First-principles data

the reaction Ru(CH2CHCHCH2)(PhEt)* + O* → Ru(PhEt)* + CH2CHCHCH2O* on Ru(10-15), PhEt: ethylbenzene; rev-vdW-DF2 (remark: this method missed its lab check; only an estimate, as no saddle converged); activation barrier with respect to the separately adsorbed reactants: 0.99 eV